monoclinic LaNi4Zn8 (space group C2/m), Mg on the Zn site (MgZn) (10-fold site), substituted fraction x = 1/16; HSE06 hybrid DFT; density of states within about 0.4 eV of the Fermi energy: 0.428 states/eV per atom
Y3PdNiCuAl3 (space group P3), neutral Y-on-Al antisite, 27-atom cell, from the pure elements; HSE06 hybrid DFT (remark: doubtful: it includes the strain energy of another functional's geometry); formation energy E_f: 1.50 eV
triclinic MgScRuIrZn2 (space group P1); PET-OMat-S (machine-learned potential); average volume per atom: 15.6 Å³ per atom
hexagonal TiNb2C (space group P6_3/mmc), (10-10) facet, 13.3 Å thick film; HISS (remark: doubtful: it includes the strain energy of another functional's geometry); surface formation energy: 2.78 J m⁻²
cubic ZrNiCu4 (space group F-43m); HSE06 hybrid DFT; density of states within about 0.4 eV of the Fermi energy: 0.341 states/eV per atom; Hill shear modulus: 47.56 GPa; E_VRH: 128.8 GPa; c11: 225.2 GPa; c12: 107.8 GPa; c44: 41.30 GPa
tetragonal Sc4Zr2Al2SiC (space group I4/mmm); DFT-LDA; density of states within about 0.4 eV of the Fermi energy: 0.486 states/eV per atom; maximum zone-centre vibrational frequency of the computational cell: 607.2 1/cm
cubic Ti6Ga2C (space group Fm-3m), Zn on the Ga site (ZnGa), substituted fraction x = 1/8; HISS; density of states within about 0.4 eV of the Fermi energy: 0.361 states/eV per atom; spin polarisation of the electronic states near the Fermi level: 2.18 %; cell spin magnetic moment: 27.63 μB; max. atomic spin moment ms: 0.799 μB
hexagonal ScCu2Al3 (space group P6/mmm), neutral missing Cu atom (VCu), 36-atom supercell; AM05; density of states within about 0.4 eV of the Fermi energy: 0.317 states/eV per atom
eta2-AlCu, neutral missing Cu atom (VCu) (site 1 of 3), Al-rich environment, 30 atoms per supercell; rev-vdW-DF2 (remark: doubtful: it includes the strain energy of another functional's geometry); formation energy E_f: 0.37 eV
monoclinic Mg5HfAu6 (space group C2/m), (100) facet, 7.0 Å thick film; HSE06 hybrid DFT; calculated E_gap: 0.00 eV
trigonal Y2Cu2GeSn (space group P3m1), (11-20) facet, 6.5 Å thick film; DFT (PBEsol); density of states within about 0.2 eV of the Fermi energy: 0.640 states/eV per atom
K2Na2HgAs2 (space group R-3m), (11-20) surface, 5.3 Å film; MS0; calculated lowest direct bandgap: 1.189 eV